DFT results

FrSnSb (space group P63mc)
functional: r2SCAN+rVV10
E_form: -0.41 eV/atom

CrMnTl2F6 (space group I4/mmm, no. 139)
functional: r2SCAN+U
E_form: -2.50 eV/atom

Sn2BiAgS4 (space group P2/m, no. 10)
functional: r2SCAN meta-GGA
E_form: -0.32 eV/atom

Sn2IrSc8 (space group C2/m, no. 12)
functional: r2SCAN meta-GGA
E_form: -0.53 eV/atom

Ba5In2As (space group I4/mcm)
functional: r2SCAN meta-GGA
E_form: -0.67 eV/atom

ZrU2K3S6 (space group C2/m, no. 12)
functional: r2SCAN+rVV10
E_form: -1.76 eV/atom

Pu2BaNa2O7 (space group I4/mmm, no. 139)
functional: r2SCAN meta-GGA
E_form: -2.81 eV/atom

TlRbS (space group P3m1, no. 156)
functional: r2SCAN+rVV10
E_form: -0.84 eV/atom

Ti5Mo (space group P4/mmm)
functional: r2SCAN meta-GGA
E_form: 0.04 eV/atom

Pt3TeO8 (space group P63mc, no. 186)
functional: r2SCAN meta-GGA
E_form: -0.60 eV/atom

HgCuTl2Br5 (space group Cmc21, no. 36)
functional: r2SCAN+rVV10
E_form: -0.68 eV/atom

IrLa2 (space group Cmc21, no. 36)
functional: r2SCAN meta-GGA
E_form: -0.64 eV/atom

Li2Pr2Ge3 (space group Cmcm)
functional: r2SCAN meta-GGA
E_form: -0.79 eV/atom

RbAtBr2 (space group R-3m)
functional: r2SCAN+rVV10
E_form: -1.01 eV/atom

Al2RaBr8 (space group P2/c, no. 13)
functional: r2SCAN+rVV10
E_form: -1.62 eV/atom

CsPdUS3 (space group Cmcm)
functional: r2SCAN+rVV10
E_form: -1.47 eV/atom

BaMg2RhGa (space group P4/mmm)
functional: r2SCAN meta-GGA
E_form: -0.44 eV/atom

IrTl2NaCl6 (space group Fm-3m, no. 225)
functional: r2SCAN+rVV10
E_form: -1.22 eV/atom

Zn2CdCs2S4 (space group C2/m, no. 12)
functional: r2SCAN+rVV10
E_form: -1.12 eV/atom

GaSr2SbSe5 (space group Cmc21, no. 36)
functional: r2SCAN+rVV10
E_form: -1.35 eV/atom

TiCs2TeSe2 (space group Cmcm, no. 63)
functional: r2SCAN+rVV10
E_form: -1.43 eV/atom

Ni4CrZr (space group F-43m, no. 216)
functional: r2SCAN meta-GGA
E_form: -0.29 eV/atom

Co16TiLa2 (space group R3m, no. 160)
functional: r2SCAN meta-GGA
E_form: -0.03 eV/atom

InMnCaCl5 (space group C2/c, no. 15)
functional: r2SCAN+U+rVV10
E_form: -1.82 eV/atom

CuNi2Ta (space group I4/mmm, no. 139)
functional: r2SCAN meta-GGA
E_form: -0.19 eV/atom

Al5Fe2Zr (space group Cmme, no. 67)
functional: r2SCAN meta-GGA
E_form: -0.35 eV/atom

TlHgO5P (space group C2/c, no. 15)
functional: r2SCAN meta-GGA
E_form: -1.43 eV/atom

CuPtPdHf (space group I-4m2, no. 119)
functional: r2SCAN meta-GGA
E_form: -0.80 eV/atom

BiTl2SbSe4 (space group Imma, no. 74)
functional: r2SCAN+rVV10
E_form: -0.43 eV/atom

GaRhZr (space group P-62m, no. 189)
functional: r2SCAN meta-GGA
E_form: -0.90 eV/atom

HfAgRbS3 (space group P21/m, no. 11)
functional: r2SCAN meta-GGA
E_form: -1.38 eV/atom

Al3ZnMg2 (space group Cm, no. 8)
functional: r2SCAN meta-GGA
E_form: -0.01 eV/atom